crystal; space group; system; method; density of states within about 0.4 eV of the Fermi level [states/eV per atom]
Hf4SnC2Bi; P-6m2; substitutional Ga on the Sn site, on 1 of 4 sublattice sites; r2SCAN+SOC; 0.376